First-principles data

formula	case	method	remark	lowest phonon resonance frequency (sharp or broad resonance) in the scattering phase shifts [THz]
magnesium oxide (MgO)	magnesium vacancies, q = -2	PBEsol (partly with r²SCAN force constants) + T-matrix	not checked against measurements; the defect's scattering is probably a little low; a charged defect's resonance can depend on the cell's size; the change in the bonds probably reaches beyond the atoms calculated; a lower structure may have been missed; this charge state may not be the stable one	7.3